| Formula | Symmetry | System | Theory | Density of electronic states g(E) within roughly 0.2 eV on either side of the Fermi level [states/eV per atom] |
|---|---|---|---|---|
| orthorhombic Nb$_2$Ru$_3$IrCo$_2$ | Pmm2, no. 25 | under 10 GPa | PBEsol | 0.925 |